[SG4] BiTlAg2Cl6 (R3, rhombohedral): average ε_∞ = 4.488, long-wavelength index of refraction (isotropic average) = 2.118
[r2SCAN+D3(BJ)] BiLi2SbSe4 (P2/m, monoclinic), fixed Li2BiSbS4 cell (remark: doubtful): average ε_∞ = 12.99, long-wavelength index of refraction (isotropic average) = 3.604
[SOGGA11] RbHS (P2_1/m, monoclinic): average ε_∞ = 2.549, long-wavelength index of refraction (isotropic average) = 1.597
[GGA-PBEsol] Al5GaPAs5 (P3m1, trigonal), (0001) in-plane biaxial strain of +2.4%, no out-of-plane cell relaxation (remark: doubtful): average ε_∞ = 10.18, long-wavelength index of refraction (isotropic average) = 3.191
[r²SCAN] corundum-type In2S3 (remark: doubtful): average ε_∞ = 7.882, long-wavelength index of refraction (isotropic average) = 2.808; vs lab value: In2S3 (I41/amd): electronic permittivity 6.5; In2S3 (γ, P-3m1): refractive index 3.06 (300 K, As-doped)
[r²SCAN] ordered NaBr0.25Cl0.75 (Amm2, orthorhombic): average ε_∞ = 2.046, long-wavelength index of refraction (isotropic average) = 1.430
[GGA-PBEsol] Sc3Se2SF3 (R32) (remark: doubtful): average ε_∞ = 9.047, long-wavelength index of refraction (isotropic average) = 3.008
[GGA-PBEsol] ZrLiNaF6 (P312, trigonal): average ε_∞ = 2.230, long-wavelength index of refraction (isotropic average) = 1.493, double refraction (n_e − n_o) = 0.011
[r²SCAN] La4Se3O4 (Amm2, orthorhombic), (010) in-plane biaxial strain of -2.4% (remark: doubtful: the k-mesh, or the interpolation on it, may be too coarse): average ε_∞ = 8.763
[r2SCAN+D3(BJ)] Cd2RbBO3Cl2 (R32, rhombohedral): average ε_∞ = 2.422, long-wavelength index of refraction (isotropic average) = 1.556, double refraction (n_e − n_o) = -0.004
[GGA-PBEsol] TiRb2Br6 (I4/m, tetragonal), fixed Rb2ZrBr6 cell: average ε_∞ = 3.949, long-wavelength index of refraction (isotropic average) = 1.987
[r²SCAN] GaMg2AsN4 (Pmn2_1, orthorhombic): average ε_∞ = 4.680, long-wavelength index of refraction (isotropic average) = 2.163
[LDA] Li2InI3 (P-4m2), at 4 GPa: average ε_∞ = 5.540, long-wavelength index of refraction (isotropic average) = 2.354, double refraction (n_e − n_o) = -0.167
[r²SCAN] BiLaNa2Se2S2 (P2/m, monoclinic): average ε_∞ = 6.341, long-wavelength index of refraction (isotropic average) = 2.518
[AK13] HfBa6O8 (Fm-3m, cubic), pressurized to 4 GPa: average ε_∞ = 3.478, long-wavelength index of refraction (isotropic average) = 1.865, double refraction (n_e − n_o) = 0.000
[GGA-PBEsol] BiCuSrSe3 (P2_1/m, monoclinic) (remark: doubtful): average ε_∞ = 10.31, Tr(κ_L)/3 at room temperature = 1.031 W/m-K, directionally averaged lattice thermal conductivity at room temperature without isotope scattering = 1.033 W/m-K, long-wavelength index of refraction (isotropic average) = 3.211
[EV93] NaPtPS2O2 (Ima2): average ε_∞ = 3.489, long-wavelength index of refraction (isotropic average) = 1.868
[GGA-PBEsol] ordered Hg0.2Zn0.8Te (Imm2, orthorhombic) (remark: doubtful): average ε_∞ = 10.24, Tr(κ_L)/3 at room temperature = 3.510 W/m-K, directionally averaged lattice thermal conductivity at room temperature without isotope scattering = 3.560 W/m-K, long-wavelength index of refraction (isotropic average) = 3.200
[GGA-PBEsol] TlCs4ICl4 (I4/m, tetragonal): average ε_∞ = 3.009, long-wavelength index of refraction (isotropic average) = 1.735, double refraction (n_e − n_o) = 0.134
[r2SCAN+D3(BJ)-ATM] TiBaP2S8 (P-3, trigonal) (remark: doubtful): average ε_∞ = 8.864, long-wavelength index of refraction (isotropic average) = 2.977
[LDA] Sn2MgCaO6 (R3, rhombohedral): average ε_∞ = 3.889, long-wavelength index of refraction (isotropic average) = 1.972, double refraction (n_e − n_o) = -0.106
[r²SCAN] SiO2 (Ibam, orthorhombic): average ε_∞ = 2.343, long-wavelength index of refraction (isotropic average) = 1.531; vs lab value: SiO2 (amorphous): refractive index 1.46 (glass); SiO2 (phase not stated): electronic permittivity 2.3 (from n squared)
[r2SCAN+D3(BJ)] ordered CuBS0.5Te1.5 (C2, monoclinic) (remark: doubtful): average ε_∞ = 10.57, long-wavelength index of refraction (isotropic average) = 3.252
[r²SCAN] Ga3AlGeO8 (Cm, monoclinic): average ε_∞ = 3.466, long-wavelength index of refraction (isotropic average) = 1.862
[GGA-PBEsol] BaSiCl6 (Fm-3m, cubic): average ε_∞ = 2.642, long-wavelength index of refraction (isotropic average) = 1.625, double refraction (n_e − n_o) = 0.000
[GGA-PBEsol] ordered LiAl0.5Ga0.5S1.5Se0.5 (P1, triclinic): average ε_∞ = 4.943, long-wavelength index of refraction (isotropic average) = 2.223
[r²SCAN] HfRb2IBr5 (I4mm, tetragonal): average ε_∞ = 3.249, long-wavelength index of refraction (isotropic average) = 1.802, double refraction (n_e − n_o) = 0.034
[GGA-PBEsol] PbIrHfLi (F-43m, cubic) (remark: doubtful): average ε_∞ = 18.77, long-wavelength index of refraction (isotropic average) = 4.332
[GGA-PBEsol] In2AgLiS4 (I-4, tetragonal) (remark: doubtful): average ε_∞ = 6.358, long-wavelength index of refraction (isotropic average) = 2.522
[r²SCAN] AlRbBrCl5 (P1, triclinic): average ε_∞ = 2.426, long-wavelength index of refraction (isotropic average) = 1.558
[r²SCAN] Ca3GeF2 (Cmcm, orthorhombic), fixed Ca3SnF2 cell (remark: doubtful): average ε_∞ = 9.650, long-wavelength index of refraction (isotropic average) = 3.107
[r²SCAN] SnIn2HgI4 (C2/m, monoclinic): average ε_∞ = 7.849, long-wavelength index of refraction (isotropic average) = 2.802